{"formula": "Mg9In14GeS32", "sg": "R3m", "case": "(0001) surface", "xc": "DFT-r2SCAN", "remark": "may be polar", "surface energy [J/m²]": 0.61}
{"formula": "VO2F", "sg": "P3121", "xc": "DFT-HSE06", "calculated band gap [eV]": 3.00}
{"formula": "beta-sulphur trioxide", "xc": "DFT-HSE06", "calculated least direct gap [eV]": 7.59}
{"formula": "rhombohedral Mg2SeS", "sg": "R-3m", "case": "start: r²SCAN", "xc": "G₀W₀@r2SCAN", "least direct gap by G0W0 from r2SCAN [eV]": 4.65, "excess of the least direct gap over the band gap by G0W0 from r2SCAN [eV]": 0.77}
{"formula": "Th2N2ClF", "sg": "R-3m", "xc": "r2SCAN+rVV10", "net magnetic moment [μB per atom]": 0.00}
{"formula": "cubic Co2HfGe", "sg": "Fm-3m", "case": "compare: mixture", "xc": "RPBE", "volume in RPBE [Å³ per atom]": 14.12, "formation energy in RPBE [eV per atom]": -0.397, "largest moment on an atom in RPBE [μB]": 1.08}
{"formula": "monoclinic K2Dy4Cu4S9", "sg": "C2/m", "case": "(001) face, a different cut", "xc": "DFT-r2SCAN", "surface energy [J/m²]": 0.54}
{"formula": "orthorhombic Pb3SnTe4", "sg": "Pmm2", "case": "(010) face", "xc": "r2SCAN+rVV10", "remark": "perhaps lowered by a distortion", "surface energy [J/m²]": 0.43}
{"formula": "trigonal ZnHfN2", "sg": "P3m1", "xc": "DFT-r2SCAN", "bulk modulus [GPa]": 200}
{"formula": "orthorhombic NiPSe", "sg": "Pbca", "xc": "DFT-r2SCAN", "density [g/cm³]": 5.97, "energy above competing phases [meV/atom]": 71, "cohesive energy [eV/atom]": 3.83, "states at Fermi level [per eV per atom]": 0.56}
{"formula": "trigonal Sb4Te3Se6", "sg": "P-3m1", "xc": "r2SCAN+rVV10", "net magnetic moment [μB per atom]": 0.00}
{"formula": "monoclinic AgSO4 (silver(II) sulfate)", "sg": "P21/m", "xc": "DFT-HSE06", "calculated least direct gap [eV]": 1.98}
{"formula": "orthorhombic RbInGa2F8", "sg": "Pmmn", "xc": "r2SCAN+rVV10", "formation energy [eV per atom]": -2.83}
{"formula": "TlBiSn6Te8", "sg": "Fm-3m", "xc": "r2SCAN+rVV10", "volume [Å³ per atom]": 32.4}
{"formula": "triclinic Ba5IrO8", "sg": "P-1", "xc": "DFT-r2SCAN", "shear modulus [GPa]": 30, "Young's modulus [GPa]": 79}
{"formula": "cubic NaBiSe2", "sg": "Fd-3m", "xc": "DD-r2SCANH with spin-orbit coupling", "excess of the least direct gap over the band gap by DD-r2SCANH [eV]": 0.26}
{"formula": "orthorhombic indium vanadate", "xc": "DFT-r2SCAN", "density [g/cm³]": 4.69, "energy above competing phases [meV/atom]": -44, "cohesive energy [eV/atom]": 5.35, "experiment": "InVO4 (phase not stated): density 4.61 g/cm³ (crystalline phase)"}
{"formula": "Fe2TiGa", "sg": "Fm-3m", "xc": "DFT-r2SCAN", "largest atomic moment [μB]": 2.56, "magnetisation [T]": 0.81, "size of the spin polarisation at Fermi level [%]": 67}
{"formula": "CsZnP", "sg": "P-6m2", "xc": "DFT-r2SCAN", "density [g/cm³]": 4.49, "cohesive energy [eV/atom]": 2.39}
{"formula": "stannite-type Cu2HgSiTe4", "case": "(001) face", "xc": "DFT-r2SCAN", "remark": "may be polar", "surface energy [J/m²]": 0.78}
{"formula": "IrIn15Sb16", "sg": "I-4m2", "xc": "r2SCAN+rVV10", "density [g/cm³]": 5.89, "energy above competing phases [meV/atom]": 74, "cohesive energy [eV/atom]": 3.02, "states at Fermi level [per eV per atom]": 0.15}
{"formula": "triclinic Lu5CdSc5SiO18", "sg": "P1", "xc": "r2SCAN0", "net magnetic moment [μB per atom]": 0.00}
{"formula": "tetragonal Tl2Si3O7", "sg": "P-421m", "xc": "DFT-r2SCAN", "density [g/cm³]": 5.60, "energy above competing phases [meV/atom]": 82, "cohesive energy [eV/atom]": 5.58}
{"formula": "orthorhombic Sc3TaN4", "sg": "Cmmm", "xc": "r2SCAN+rVV10", "volume [Å³ per atom]": 10.9}